Simulation summary

## pristine TiN(100), reaction [C4H9S]* + GaMe3 → Me* + [C4H9S]GaMe2 (GaMe3 = trimethylgallium) at a full inhibitor layer of butanethiol (bound by BuSH → C4H9S* + ½ H2; 5.6 per nm²), less one molecule per cell,, 1.78 nm² supercell
r2SCAN+rVV10 results
remark: not checked against measurements; from a constrained structure, not a true saddle; the products lie above the transition state; the reference layer relaxed to a lower form; the top may be a constrained point on the way into the layer
transition-state energy (relative to the separated reactants): 0.59 eV

## amorphous WO3 with 4.1 OH per nm² (a model of tungsten's native oxide), reaction [C2H3O2]* + MoCl5 → Cl* + [C2H3O2]MoCl4 at a full inhibitor layer of acetic acid (bound by AcOH + OH* → C2H3O2* + H2O; 3.4 per nm²), less one molecule per cell,, 1.46 nm² cell, gas at 10 Pa
transition-state theory on r2SCAN+rVV10 results
remark: not checked against measurements; from a constrained structure, not a true saddle; one patch of a glass that a learned potential made; with estimated vibrations
Arrhenius activation energy of the reaction from the adsorbed state (400 °C): 1.32 eV
log10 of the prefactor of the reaction from the adsorbed state in s⁻¹ (400 °C): 13.2
log10 of the rate constant of the reaction from the adsorbed state in s⁻¹ (400 °C): 3.3
log10 of the reverse rate constant in s⁻¹ (400 °C): 6.1
log10 of the reaction probability per collision (400 °C): -6.5

## α-cristobalite SiO2(101) with 4.9 single silanols per nm², reaction O-[C3H9Si]* + MoCl5 → O-MoCl4* + [C3H9Si]Cl at a full inhibitor layer of (dimethylamino)trimethylsilane (bound by SiMe3(NMe2) + H* → SiC3H9* + C2H7N; 2.5 per nm²), less one molecule per cell,, 1.63 nm² cell
rev-vdW-DF2//r2SCAN+rVV10 results
remark: not checked against measurements; an unconfirmed saddle
transition-state energy (relative to the separated reactants): 2.02 eV
activation barrier (from the adsorbed state): 2.70 eV

## clean (0001) surface of ruthenium, reaction [C5H14NSi]* + TiBr4 → Br* + [C5H14NSi]TiBr3* at a full inhibitor layer of (dimethylamino)trimethylsilane (bound by SiMe3(NMe2) → SiC5H14N* + ½ H2; 1.9 per nm²), 1.57 nm² supercell
r2SCAN+rVV10 results
remark: not checked against measurements; from a constrained structure, not a true saddle; the top may be a constrained point on the way into the layer
transition-state energy (relative to the separated reactants): -0.87 eV

## amorphous InGaZnO4 with 6.9 OH/nm², tricarbonyl(trimethylenemethane)ruthenium adsorbed on a full inhibitor layer of aniline (bound by aniline + OH* → C6H6N* + H2O; 4.3 per nm²), 1.16 nm² periodic slab, gas held at 10 Pa
transition-state theory on r2SCAN+rVV10 results
remark: not checked against measurements; one patch of a glass that a learned potential made; the slab has a lower form; with estimated vibrations
log10 of the equilibrium fractional coverage by the intact molecule, ignoring reactions (250 °C): -8.8

## amorphous HfO2 with 6.7 OH/nm², reaction [C8H17O3P]H* + Hf(NMe2)4 → [C8H17O3P]Hf(NMe2)3* + HNMe2 (Hf(NMe2)4 = tetrakis(dimethylamido)hafnium) at a full inhibitor layer of octylphosphonic acid (bound by OctPO3H2 + OH* → PC8H17O3* + H* + H2O; 5.0 per nm²), less one molecule per cell,, 1.19 nm² periodic slab, gas held at 10 Pa
transition-state theory on HSE06-D3(BJ)//r2SCAN+rVV10 results
remark: not checked against measurements; from a constrained structure, not a true saddle; one patch of a glass that a learned potential made; the reference layer relaxed to a lower form; with estimated vibrations
log10 of the rate constant of the reaction from the adsorbed state in s⁻¹ (250 °C): -39.4

## clean (110) surface of molybdenum, reaction [C6H6N]* + MoF6 → F* + [C6H6N]MoF5* at a full inhibitor layer of aniline (bound by aniline → C6H6N* + ½ H2; 2.6 per nm²), 1.54 nm² periodic slab, gas held at 10 Pa
transition-state theory on rev-vdW-DF2//r2SCAN+rVV10 results
remark: not checked against measurements; each molecule is taken to wait as the bound ion; the adsorbed precursor is ionized, so this holds only at about one per cell; the product can fall back, so it assumes a further step that takes 1 s; with estimated vibrations
log10 of the net rate per site in s⁻¹, ignoring competing reactions (250 °C): -5.4
log10 of the net rate per site in s⁻¹, ignoring competing reactions (400 °C): -4.5
log10 of the net rate per site in s⁻¹, ignoring competing reactions (550 °C): -5.4

## pristine TiC(100), reaction HfCp(NMe2)3 → C11H22HfN3* + H* (by C-H scission; HfCp(NMe2)3 = (cyclopentadienyl)tris(dimethylamido)hafnium), 1.21 nm² periodic slab, gas held at 10 Pa
transition-state theory on rev-vdW-DF2//r2SCAN+rVV10 results
remark: this method missed its lab check on sticking probabilities; the product can fall back, so it assumes a further step that takes 1 s; with estimated vibrations
log10 of the net rate per site in s⁻¹, ignoring competing reactions (150 °C): -10.1
log10 of the net rate per site in s⁻¹, ignoring competing reactions (250 °C): -12.0
log10 of the net rate per site in s⁻¹, ignoring competing reactions (350 °C): -13.2
log10 of the net rate per site in s⁻¹, ignoring competing reactions (450 °C): -14.1

## clean (111) surface of copper, (ethylcyclopentadienyl)(pyrrolyl)ruthenium adsorbed on a full inhibitor layer of aniline (bound by aniline → C6H6N* + ½ H2; 5.4 per nm²), 1.48 nm² supercell
rev-vdW-DF2//r2SCAN+rVV10 results
remark: not checked against measurements
molecular adsorption energy (negative if bound): -0.46 eV

## hydroxylated w-ZnO(0001) with 5.6 bridging OH nm⁻², reaction [C4H9S]* + Ru(EtCp)2 → EtCp* + [C4H9S]Ru(EtCp) (Ru(EtCp)2 = bis(ethylcyclopentadienyl)ruthenium) at a full inhibitor layer of butanethiol (bound by BuSH + OH* → C4H9S* + H2O; 5.5 per nm²), less one molecule per cell,, 1.44 nm² supercell
r2SCAN+rVV10 results
remark: not checked against measurements; from a constrained structure, not a true saddle; the polar slab has an unscreened field
transition-state energy (relative to the separated reactants): 4.83 eV
activation barrier (from the adsorbed state): 5.42 eV

## (OH + H)/Si(100)-(2×1) (1 OH and 1 H per dimer, all OH on the same side of the row), tetrakis(dimethylamido)hafnium adsorbed on a full inhibitor layer of (dimethylamino)trimethylsilane (bound by SiMe3(NMe2) + H* → SiC3H9* + C2H7N; 3.4 per nm²), 1.18 nm² periodic slab, gas held at 10 Pa
transition-state theory on rev-vdW-DF2//r2SCAN+rVV10 results
remark: not checked against measurements; with estimated vibrations
log10 of the equilibrium fractional coverage by the intact molecule, ignoring reactions (250 °C): -11.1

## amorphous RuO2 film on Ru(0001) bearing 3.8 OH/nm² (model of the native oxide on Ru), reaction O-H* + Ru(EtCp)2 → O-Ru(EtCp)* + EtCpH (Ru(EtCp)2 = bis(ethylcyclopentadienyl)ruthenium) at a full inhibitor layer of butylphosphonic acid (bound by BuPO3H2 + OH* → PC4H10O3* + H2O; 3.8 per nm²), less one molecule per cell,, 1.57 nm² periodic slab, gas held at 10 Pa
transition-state theory on optB88-vdW//r2SCAN+rVV10 results
remark: not checked against measurements; from a constrained structure, not a true saddle; its electronic state is in doubt; one patch of a glass that a learned potential made; the final products' energy is unknown; the reference layer relaxed to a lower form; with estimated vibrations
log10 of the net rate per site in s⁻¹, ignoring competing reactions (150 °C): -50.6
log10 of the net rate per site in s⁻¹, ignoring competing reactions (250 °C): -41.2
log10 of the net rate per site in s⁻¹, ignoring competing reactions (350 °C): -34.8

## bare Ir(111), reaction MoO2Cl2 → MoO2Cl* + Cl* at a full inhibitor layer of aniline (bound by aniline → aniline*; 1.3 per nm²), 1.59 nm² cell, gas at 10 Pa
transition-state theory on rev-vdW-DF2//r2SCAN+rVV10 results
remark: not checked against measurements; the product can fall back, so it assumes a further step that takes 1 s; with estimated vibrations
log10 of the net rate per site in s⁻¹, ignoring competing reactions (250 °C): 2.0
log10 of the net rate per site in s⁻¹, ignoring competing reactions (400 °C): 1.7
log10 of the net rate per site in s⁻¹, ignoring competing reactions (550 °C): 1.1

## OH-terminated a-MoO3 (4.1 OH/nm²) as a model for molybdenum native oxide, reaction [C4H9S]* + Ru(tmm)(CO)3 → [C4H9S]Ru(tmm)(CO)2* + CO (Ru(tmm)(CO)3 = tricarbonyl(trimethylenemethane)ruthenium) at a full inhibitor layer of butanethiol (bound by BuSH + OH* → C4H9S* + H2O; 4.1 per nm²), less one molecule per cell,, 1.46 nm² periodic slab, gas held at 10 Pa
transition-state theory on optB88-vdW//r2SCAN+rVV10 results
remark: not checked against measurements; from a constrained structure, not a true saddle; one patch of a glass that a learned potential made; with estimated vibrations
log10 of the net rate per site in s⁻¹, ignoring competing reactions (150 °C): -11.6
log10 of the net rate per site in s⁻¹, ignoring competing reactions (250 °C): -9.5
log10 of the net rate per site in s⁻¹, ignoring competing reactions (350 °C): -8.0

## β-Si3N4(0001) surface with OH and NH densities of 6.0 and 6.0 nm⁻², respectively, MoCl5 adsorbed on a full inhibitor layer of bis(dimethylamino)dimethylsilane (bound by SiMe2(NMe2)2 + H* → SiC4H12N* + C2H7N; 2.0 per nm²), 1.50 nm² supercell
optB88-vdW//r2SCAN+rVV10 results
remark: not checked against measurements; the slab has a lower form
molecular adsorption energy (negative if bound): -0.79 eV

## clean (110) surface of tungsten, reaction Mo(cht)(CO)3 → C10H7MoO3* + H* (by C-H scission; Mo(cht)(CO)3 = tricarbonyl(cycloheptatriene)molybdenum) at a full inhibitor layer of butanethiol (bound by BuSH → C4H9S* + ½ H2; 6.1 per nm²), 1.48 nm² periodic slab, gas held at 10 Pa
transition-state theory on rev-vdW-DF2//r2SCAN+rVV10 results
remark: not checked against measurements; from a constrained structure, not a true saddle; its electronic state is in doubt; the final products' energy is unknown; the inhibitors move aside, over an unknown barrier; with estimated vibrations
log10 of the net rate per site in s⁻¹, ignoring competing reactions (150 °C): -88.0
log10 of the net rate per site in s⁻¹, ignoring competing reactions (250 °C): -72.1
log10 of the net rate per site in s⁻¹, ignoring competing reactions (350 °C): -61.3

## Ge(100)-(2×1), with one H on each dimer atom, reaction Ge-H* + RuO4 → Ge-(RuO4·H)*, 1.28 nm² cell, gas at 10 Pa
transition-state theory on rev-vdW-DF2//r2SCAN+rVV10 results
remark: this method missed its lab check on sticking probabilities; a lower path may exist; the path was followed in a higher electronic state
log10 of the reverse rate constant in s⁻¹ (250 °C): -3.8
log10 of the reaction probability per collision (250 °C): -0.2

## clean c-TaN(100), distorted, MoO2Cl2 adsorbed on a full inhibitor layer of pyridine (bound by pyridine → C5H4N* + ½ H2; 5.2 per nm²), less one molecule per cell,, 1.54 nm² periodic slab, gas held at 10 Pa
transition-state theory on rev-vdW-DF2//r2SCAN+rVV10 results
remark: not checked against measurements; its electronic state is in doubt; the ideal slab's distortion is peculiar to this cell; with estimated vibrations
log10 of the equilibrium fractional coverage by the intact molecule, ignoring reactions (400 °C): 0.0

## wurtzite CoO(0001) with 5.7 bridging OH per nm² (a model of cobalt's native oxide), reaction [C2H3O2]* + MoCl5 → Cl* + [C2H3O2]MoCl4* at a full inhibitor layer of acetic acid (bound by AcOH + OH* → C2H3O2* + H2O; 5.7 per nm²), 1.40 nm² cell, gas at 10 Pa
transition-state theory on HSE06-D3(BJ)//r2SCAN+rVV10 results
remark: not checked against measurements; from a constrained structure, not a true saddle; its electronic state is in doubt; other bonds change too; the top may be a constrained point on the way into the layer; with estimated vibrations
log10 of the reverse rate constant in s⁻¹ (400 °C): 4.8

## hydroxylated monoclinic ZrO2(-111), with 4.5 bridging OH per nm², carrying the product of O-H* + MoOF4 → O-MoOF3* + HF, reaction MoOF3* + H2 → MoHOF2* + HF, 1.33 nm² cell, gas at 10 Pa
transition-state theory on HSE06-D3(BJ)//r2SCAN+rVV10 results
remark: not checked against measurements; the saddle may be that of another motion
log10 of the reverse rate constant in s⁻¹ (250 °C): 10.9
log10 of the reaction probability per collision (250 °C): -13.0

## amorphous Al2O3 with 7.2 OH/nm², reaction C4H7O2* + H2 → nPrCOOH + H* at a full inhibitor layer of butanoic acid (bound by nPrCOOH + OH* → C4H7O2* + H2O; 4.5 per nm²), 1.11 nm² periodic slab, gas held at 10 Pa
transition-state theory on r2SCAN+rVV10 results
remark: this method missed its lab check on layers' densities and losses; one patch of a glass that a learned potential made; the reference surface relaxed to a lower form; the slab has a lower form
Arrhenius activation energy of desorption of the gaseous product (250 °C): 0.71 eV
log10 of the prefactor of desorption of the gaseous product in s⁻¹ (250 °C): 17.2
log10 of the rate constant of desorption of the gaseous product in s⁻¹ (250 °C): 10.4

## Cu2O(100) with 5.6 bridging OH per nm² (a model of copper's native oxide), carrying the product of O-H* + MoO2(acac)2 → O-MoO2(acac)* + Hacac, H2 adsorbed, 1.43 nm² cell, gas at 10 Pa
transition-state theory on rev-vdW-DF2//r2SCAN+rVV10 results
remark: not checked against measurements; the precursor's own reaction is doubtful
log10 of the equilibrium fractional coverage by the intact molecule, ignoring reactions (250 °C): -8.0

## Si0.5Ge0.5(100), with OH on each dimer's Si and H on its Ge, on alternate sides of the row, tetrakis(dimethylamido)hafnium adsorbed, 1.22 nm² cell
r2SCAN+rVV10 results
remark: one random arrangement of the alloy
change in the cell's dipole moment on adsorption (positive if its positive end points outward): 0.43 e Å
zero-point correction to the adsorption energy: 0.18 eV
harmonic entropy of adsorption (250 °C, 1 bar): -298 J/(mol K)

## amorphous Ta2O5 with 4.7 OH per nm², functionalized through O-H* + Ru(dmpd)2 → O-Ru(dmpd)* + Hdmpd, dmpd = dimethylpentadienyl, reaction Ru(dmpd)* + H2 → RuH* + Hdmpd, 1.27 nm² periodic slab, gas held at 10 Pa
transition-state theory on HSE06-D3(BJ)//r2SCAN+rVV10 results
remark: not checked against measurements; one patch of a glass that a learned potential made; the precursor's own reaction is doubtful; the reference surface relaxed to a lower form; the saddle covers only part of the step; the slab has a lower form
Arrhenius activation energy of the reaction from the adsorbed state (250 °C): 0.26 eV
log10 of the rate constant of the reaction from the adsorbed state in s⁻¹ (250 °C): 10.0
log10 of the reverse rate constant in s⁻¹ (250 °C): 12.2
log10 of the forward rate per site in s⁻¹, ignoring the reverse reaction (250 °C): 2.8

## unpassivated (111)-oriented CoSi2 with a terminal Si-Co-Si trilayer, reaction MoO2Cl2 → MoO2Cl* + Cl* at a full inhibitor layer of butanethiol (bound by BuSH → C4H9S* + H*; 3.6 per nm²), less one molecule per cell,, 1.10 nm² periodic slab, gas held at 10 Pa
transition-state theory on optB88-vdW//r2SCAN+rVV10 results
remark: not checked against measurements; with estimated vibrations
Arrhenius activation energy of the reaction from the adsorbed state (400 °C): 0.39 eV
log10 of the rate constant of the reaction from the adsorbed state in s⁻¹ (400 °C): 10.3
log10 of the reverse rate constant in s⁻¹ (400 °C): 12.2
log10 of the forward rate per site in s⁻¹, ignoring the reverse reaction (400 °C): 4.2

## 4H-SiC(0001) with 1 ML of H (one atop each surface Si), reaction Si-H* + Ru(PhEt)(Et-chd) → Si-Ru(Et-chd)(PhEt·H)* (Ru(PhEt)(Et-chd) = (1-ethyl-1,4-cyclohexadiene)(ethylbenzene)ruthenium), 0.98 nm² supercell
rev-vdW-DF2//r2SCAN+rVV10 results
remark: r2SCAN+rVV10 missed its lab check on barriers; a higher saddle may lie on the way; a lower path may exist; on the hexagonally stacked one of this polytype's two terraces
transition-state energy (relative to the separated reactants): 1.85 eV